DFT results

When Ti2Mn2RhIrGa2 [P-4m2] is calculated with r²SCAN, the magnetic moment per atom is 0.0 μB per atom.
When ScHfZr2 [R3m] is calculated with r²SCAN, the ħω_p (intraband, unscreened) is 3.74 eV, the smallest principal value of unscreened ħω_p is 2.54 eV, the lowest plasmon energy is 15.90 eV, the −ε1/ε2 at 633 nm is 0.16, the percentage of solar radiation absorbed by an opaque slab is 39 % and the luminous transmittance T_lum for a 10 nm thin film is 24 %.
We ran r2SCAN+rVV10 on Ag3TcBr7 [Cm] and found that its volume is 28 A^3/atom.
When the 99Ru nuclear gamma resonance (NGR) spectrum of CoRu2B2 [P4/mbm] is calculated with r²SCAN, the isomer shift at Ru nuclei with respect to a metallic Ru absorber is -0.29 mm/s, the Ru quadrupole coupling constant is -0.29 mm/s, the EFG Vzz (Ru) is -3.76 ×10²¹ V/m² and the (Vxx − Vyy)/Vzz at the Ru site is 0.28.
When AmI2·2H2O [C2/c] is calculated with r²SCAN, the magnitude of e²qQ/h at the I site is 169 MHz and the highest zero-field quadrupole resonance frequency of the I nuclei is 45.2 MHz.
When Pd6B [C2/c] is calculated with r²SCAN, the width of the energy range where the principal components of Re ε differ in sign is 0.00 eV and the interband ε2 averaged over 800–2500 nm is 36.
When Ni4AuIn [F-43m] is calculated with r²SCAN, the interband part of Im ε(ω) at a photon energy of 3 eV is 7.9 and the interband part of Im ε(ω) at a photon energy of 5 eV is 5.0.
We ran r²SCAN on LaAmZr2O7 [Imma] and found that its electron effective mass me* along the b direction is 14 m_0, its electron effective mass along the a axis is 21 m_0 and its c-axis electron effective mass is 41 m_0.
We ran r2SCAN+U on orthorhombic CrVO4 and found that its K0 is 109 GPa. Experiment gives CrVO4 (Cmcm) a bulk modulus of 63 GPa (CrVO4-type).
We ran r²SCAN on ZrV2B6 [P6/mmm] and found that its plasma frequency ωp is 3.88 eV, its square root of the mean-square Fermi velocity is 3.55 ×10⁵ m/s, its resistivity–mean free path product (ρλ) is 12.7 ×10⁻¹⁶ Ω m², its lowest plasma frequency ωp is 3.52 eV, its largest principal plasma frequency is 4.51 eV and its figure of merit ρλ along the optimal transport axis is 9.11 ×10⁻¹⁶ Ω m².
When CaIr6Al12 [R-3m] is calculated with r²SCAN, the Ca 3d contribution to N(EF) in states per eV per Ca atom is 0.26, the Ir 5d contribution to N(EF) in states per eV per Ir atom is 0.27 and the Al 3p contribution to N(EF) in states per eV per Al atom is 0.27.
When KIrCl4 [C2/c] is calculated with r2SCAN+rVV10, the ⟨q_Bader⟩(K) is 0.88 e, the ⟨q_Bader⟩(Ir) is 1.05 e and the ⟨q_Bader⟩(Cl) is -0.48 e.
We ran r2SCAN+U on MnWO3F2 [Cmcm] and found that its ⟨V_Bader⟩(Mn) is 10.4 Å^3, its ⟨V_Bader⟩(W) is 9.0 Å^3, its ⟨V_Bader⟩(O) is 15.6 Å^3 and its ⟨V_Bader⟩(F) is 13.4 Å^3.
When the 119Sn nuclear gamma resonance (NGR) spectrum of Mo4SnGeC2 [P-6m2] is calculated with r²SCAN, the tin isomer shift referenced to SnO2 or CaSnO3 is 1.94 mm/s, the quadrupole splitting (QS) at the Sn site is 2.26 mm/s, the EFG Vzz (Sn) is -27.3 ×10²¹ V/m² and the (Vxx − Vyy)/Vzz at the Sn site is 0.00.
We ran r2SCAN+rVV10 on PdAuBi6 [R-3] and found that its ⟨V_Bader⟩(Pd) is 21.4 Å^3, its ⟨V_Bader⟩(Au) is 25.6 Å^3 and its ⟨V_Bader⟩(Bi) is 29.2 Å^3.
We ran r2SCAN+rVV10 on C4H5N3S [P21/c] and found that its energy offset between the first and second valence bands is 0.00 eV.